With r2SCAN, we obtain for a slab cut parallel to the (001) plane of Au2Ni4Si7 (about 8 Å thick) a DOS within ~0.2 eV of EF of 0.460 states/eV per atom.

With r2SCAN, we obtain for the IrSrSi (100) surface (#129) (10.2 Å film) (remark: doubtful) a DOS within ~0.2 eV of EF of 0.614 states/eV per atom.